Simulation summary

compound & space group & method & remark & result \\
\hline
GeSiC2 & P63mc & GGA-PBE & - & shear modulus (VRH average) 164.8 GPa; aggregate Young's modulus Y (VRH) 384.3 GPa; second-order elastic constant C11 433.6 GPa; second-order elastic constant C12 94.39 GPa; second-order elastic constant C13 49.09 GPa \\
cubic SrSi2 & - & r²SCAN & - & shear modulus (VRH average) 35.13 GPa; aggregate Young's modulus Y (VRH) 88.94 GPa; second-order elastic constant C11 90.47 GPa; second-order elastic constant C12 49.69 GPa; second-order elastic constant C44 50.57 GPa; Voigt-Reuss-Hill Poisson ratio ν_VRH 0.266 \\
ordered Zr0.5Ti0.5N & P4/mmm & MACE-MPA-0 (machine-learned potential) & - & shear modulus (VRH average) 124.9 GPa; aggregate Young's modulus Y (VRH) 321.9 GPa; second-order elastic constant C11 417.3 GPa; second-order elastic constant C12 206.7 GPa; second-order elastic constant C13 140.0 GPa; second-order elastic constant C33 480.2 GPa \\
CoCl2 & I-42d & MACE-MPA-0 (machine-learned potential) & not the ground state & shear modulus (VRH average) 4.37 GPa; aggregate Young's modulus Y (VRH) 10.83 GPa; second-order elastic constant C11 11.73 GPa; second-order elastic constant C12 0.72 GPa; second-order elastic constant C13 6.71 GPa; second-order elastic constant C33 16.27 GPa \\
rhombohedral KNbO3 & R3m & GGA-PBEsol & - & shear modulus (VRH average) 48.84 GPa; aggregate Young's modulus Y (VRH) 130.6 GPa; second-order elastic constant C11 240.2 GPa; second-order elastic constant C12 95.82 GPa; second-order elastic constant C13 73.00 GPa \\
Zr2AlN & P6_3/mmc & PET-OMat-S (machine-learned potential) & - & shear modulus (VRH average) 83.43 GPa; aggregate Young's modulus Y (VRH) 205.4 GPa; second-order elastic constant C11 234.7 GPa; second-order elastic constant C12 75.95 GPa; second-order elastic constant C13 76.87 GPa; second-order elastic constant C33 218.0 GPa \\
Mg4ZnO5 & C2/m & MACE-MPA-0 (machine-learned potential) & - & shear modulus (VRH average) 99.84 GPa; aggregate Young's modulus Y (VRH) 245.7 GPa; Voigt-Reuss-Hill Poisson ratio ν_VRH 0.231; isotropic aggregate VP 8.302 km/s; aggregate shear-wave velocity VS 4.913 km/s; Debye temperature from elastic wave velocities 758.7 K \\
YNbO4 & P2/c & r²SCAN & - & shear modulus (VRH average) 70.34 GPa; aggregate Young's modulus Y (VRH) 184.4 GPa; Voigt-Reuss-Hill Poisson ratio ν_VRH 0.310; isotropic aggregate VP 6.779 km/s; aggregate shear-wave velocity VS 3.554 km/s \\
Fe2Pt3Ni3 & Pmm2 & EAM (force field) & - & shear modulus (VRH average) 49.23 GPa; aggregate Young's modulus Y (VRH) 135.9 GPa; Voigt-Reuss-Hill Poisson ratio ν_VRH 0.380; isotropic aggregate VP 4.138 km/s; aggregate shear-wave velocity VS 1.821 km/s; Debye temperature from elastic wave velocities 265.8 K \\
LaAsIn2O6 & P-3m1 & MACE-MPA-0+D3(BJ) (machine-learned potential) & - & shear modulus (VRH average) 41.47 GPa; aggregate Young's modulus Y (VRH) 111.5 GPa; second-order elastic constant C11 183.3 GPa; second-order elastic constant C12 114.3 GPa; second-order elastic constant C13 85.70 GPa; second-order elastic constant C33 149.0 GPa \\
L12 NiPd3 & - & EAM (force field) & - & shear modulus (VRH average) 53.18 GPa; aggregate Young's modulus Y (VRH) 145.4 GPa; second-order elastic constant C11 223.1 GPa; second-order elastic constant C12 163.0 GPa; second-order elastic constant C44 77.83 GPa; Voigt-Reuss-Hill Poisson ratio ν_VRH 0.368 \\
MnBr2 & P-3m1 & LDA & not the ground state & shear modulus (VRH average) 13.54 GPa; aggregate Young's modulus Y (VRH) 34.73 GPa; second-order elastic constant C11 67.25 GPa; second-order elastic constant C12 21.67 GPa; second-order elastic constant C13 12.73 GPa; second-order elastic constant C33 30.86 GPa \\